Simulation summary

Compound	Case	Method	Remark	Result
hydroxylated (010) surface of β-Ga₂O₃ with OH densities of 5.8 nm⁻² (terminal) and 5.8 nm⁻² (bridging)	surface Ga atom (bonded to 4 O, and to S of the adsorbate; 1.9 Å below the adsorbate-free surface's top heavy atom) beside the adsorbed product of the step OH* + H2S → SH* + H2O, coverage 0.73 per nm²	r2SCAN+rVV10	the product may have lower forms	length of the shortest gallium–oxygen bond 1.89 Å; longest Ga–O bond length 2.04 Å; substrate–adsorbate bond distance d(Ga–S) 2.28 Å
bare Ru(0001) slab	C atom (bonded to 3 H and C; one of 4 alike) of intact adsorbed Zr(NEtMe)4, coverage 0.63 per nm²	r2SCAN on r2SCAN+rVV10 geometries	-	ground-state Bader charge of C -0.04 e; net Bader charge of the core-ionized carbon atom, core-hole charge included -1.13 e; gain in QTAIM electron population of the adsorbate due to the core hole (exaggerates the charge transfer) 0.53; max–min spread in initial-state C 1s chemical shifts among like atoms 0.21 eV